{"compound": "monoclinic HfO2", "space_group": "P21/c", "system": "In on Hf's site next to S on O's site, charge 0, spin 1/2, on the O site with 3 Hf at a mean 2.08 Å, about C1 symmetry, nucleus: Hf with 6 O at 2.07 to 2.19 Å and 1 S at 2.46 Å, 2.46 Å from the atom with the most spin", "method": "DFT-HSE06", "remark": "this charge is never the stable one; the isotropic part lacks core polarization", "isotropic hyperfine coupling constant of ¹⁷⁷Hf [MHz]": -12.5, "¹⁷⁷Hf anisotropic hyperfine parameter b (A∥ = a + 2b) [MHz]": -0.60}